Simulation summary

- LuFCl2 (No. 15): MS0 V/N 19.4 Å3/atom
- BaCu2O2 (I41/amd), +4.5% shear strain between [100] and [001]: PBEsol (remark: without LO-TO splitting) highest Γ-point phonon frequency 611 cm⁻¹
- Y2ZnGeO6 (No. 146): r²SCAN+D3(BJ)-ATM me* 0.49 m0
- LaCoH6 (No. 166): PBEsol static εr 28.3
- Al3As2Sb (No. 156): PBEsol (remark: doubtful) me* 0.10 m0
- SO3 (P21/c), +0.75% biaxial strain in the (001) plane: r²SCAN+D3(BJ) calculated lowest direct bandgap 6.243 eV
- nitrogen (No. 2): r²SCAN+D3(BJ) (remark: doubtful) cell length a 4.020 Å, unit-cell edge length b 4.023 Å, c 5.216 Å, density 1.103 g/cm³, average nearest-neighbor distance ⟨dNN⟩ 1.093 Å, shortest center-to-vertex distance in the N coordination polyhedron 1.093 Å; vs experiment: N2 (solid): density 1026 kg/m³ (21 K)
- Rb3AgI2 (No. 71): LDA formation enthalpy -1.05 eV atom⁻¹
- MgAs2O6 (No. 162): PBEsol bulk modulus B0 144 GPa
- molybdenum triboride (No. 166): PBEsol (remark: without LO-TO splitting) highest Γ-point phonon frequency 971 cm⁻¹
- ordered Ga0.375Al0.625 (No. 65): r2SCAN electron-phonon mass enhancement parameter λ 0.662, electron mean free path λ (300 K) 11.74 nm
- infinite-layer SrCuO2 (P4/mmm), +1.5% uniaxial strain along [100]: WC N(E) within ~0.2 eV of EF 0.180 states/eV per atom, average band velocity magnitude at EF 6.752 10⁵ m/s
- AgCuMgSnTe4 (No. 82), uniaxially strained by +2% along [001]: MACE-MPA-0 (machine-learned potential) V/N 32.8 Å3/atom
- IrSbAs (No. 14): r2SCAN bulk modulus B0 151 GPa
- LiBa2AgAs2 (No. 187): PBEsol lowest Γ-point phonon frequency excluding acoustic modes (imaginary reported as negative) 63.81 cm⁻¹
- Ta4CuGa (I422): HSE06 formation enthalpy -0.14 eV atom⁻¹
- Mg2ZnGa5 (No. 65): PET-MAD-S 1.6 (machine-learned potential) (remark: without LO-TO splitting) highest Γ-point phonon frequency 241 cm⁻¹
- Ga5AlP2As4 (R3): SevenNet-0 (machine-learned potential) (remark: without LO-TO splitting) highest Γ-point phonon frequency 364 cm⁻¹
- monoclinic arsenic telluride: r²SCAN+D3(BJ) shortest center-to-vertex distance in the Te coordination polyhedron 2.639 Å, distance from tellurium to the furthest atom in its first coordination sphere 3.271 Å
- Ga2Al3N3P2 (R3m): optPBE-vdW V/N 14.7 Å3/atom
- Ta4Au (No. 87): HSE06 formation enthalpy -0.04 eV atom⁻¹
- LaPd2Au4 (No. 139): LDA N(E) within ~0.2 eV of EF 0.401 states/eV per atom
- PbGe (No. 156): PBEsol N(E) within ~0.2 eV of EF 0.195 states/eV per atom
- BaCuAs (No. 187): LDA bulk modulus B0 65 GPa